Computed values

Q: What does r²SCAN give for SrInSn (space group P-6m2)?
A: The imaginary dielectric function ε_2 (interband only) at 3 eV is 14 and the imaginary dielectric function ε_2 (interband only) at 5 eV is 4.4.

Task: estimate the HSE result for Mn5Si2O10 (space group P21/c).
Answer: max abs(m) in Mn atomic spheres 4.20 μ_B

Q: What does r²SCAN give for ordered Hf0.5Ti0.5Cr2 (space group F-43m)?
A: The EFG tensor eigenvalue V_zz for Hf is 0.00 ×10²¹ V/m², the EFG tensor eigenvalue V_zz for Ti is 0.00 ×10²¹ V/m², the EFG tensor eigenvalue V_zz for Cr is -0.73 ×10²¹ V/m², the Cr-site field-gradient asymmetry parameter is 0.00, the Cr quadrupolar coupling magnitude is 2.66 MHz and the highest Cr NQR frequency is 1.33 MHz.

Task: estimate the r²SCAN result for LuCuSb2 (space group P4/nmm).
Answer: Bader partial charge averaged over Lu sites 1.65 e, Bader partial charge averaged over Cu sites -0.11 e and Bader partial charge averaged over Sb sites -0.77 e